First-principles data

[DFT-r2SCAN] Nb3O5 (space group Cc): conduction-band effective mass along c = 0.87 m₀, me*[010] = 4.9 m₀, effective electron mass along a* = 6.6 m₀